1. ZrMoSe3Te (space group P3m1): r²SCAN+rVV10 length of lattice vector a 3.517 Å, unit-cell edge length c 13.46 Å, mass density 6.353 g/cc, mean nearest-neighbour distance 2.650 Å, shortest Mo–X distance (X in the first shell) 2.580 Å, maximum distance from Mo to its first-shell neighbors 2.581 Å
2. NiTiSi4 (space group P4/mmm), (100)-plane biaxial strain: +0.8%: SCAN+rVV10 N(E) within ~0.2 eV of EF 0.348 states/eV per atom, strain energy 1.995 meV per atom, average in-plane stress (tensile positive) 2.511 GPa